TiPtS₂Te₂ (P2/m, #10) | rSCAN | theoretical bandgap: 0.00 eV
Cd2LaInSi (I4mm) | DFT (r2SCAN) | theoretical bandgap: 0.00 eV
RuNiCu (Imm2, #44), +0.8% uniaxial strain along [010] | TPSS | theoretical bandgap: 0.00 eV
CuAgSb₂S₄ (Pmn2₁, #31) | DFT (PBEsol) | theoretical bandgap: 0.84 eV
Sn₄AtI₇ (Cm, #8) | r²SCAN+rVV10 | theoretical bandgap: 1.88 eV
LaCuN₃ (R3̄m, #166) | LAK | theoretical bandgap: 0.00 eV
Cs2IrF5 (P4/mmm) | hybrid DFT (HSE06) | theoretical bandgap: 2.42 eV
Y₂ScGaO₆ (R3̄, #148) | B1WC | theoretical bandgap: 6.00 eV
ZnPb4S4Se (P1) | hybrid DFT (HSE06) | theoretical bandgap: 1.55 eV
Mo₃WO₁₂ (Cm, #8) | SOGGA11 | theoretical bandgap: 1.90 eV
CuAlTe2 (I-42d), -1.5% biaxial strain in the (001) plane | BLYP | theoretical bandgap: 1.42 eV [measured: unstrained CuAlTe2 (I-42d): band gap 2.06 eV]
MoSi2-type Ti₂Pd, +1.5% uniaxial strain along [001] | DFT-LDA | theoretical bandgap: 0.00 eV